First-principles data

* bare zinc-blende ZnS(110), etch step CF3I(g) → CF3 (on 1 S) + I (on 1 Zn) (CF3I breaking its C-I bond), 1.22 nm² cell: r²SCAN+rVV10 atomic charge of the reacting Zn atom at the transition state from Bader analysis 0.93 e, atomic charge of the reacting S atom at the transition state from Bader analysis -0.79 e, atomic charge of the reacting C atom at the transition state from Bader analysis 2.11 e, atomic charge of the reacting I atom at the transition state from Bader analysis -0.29 e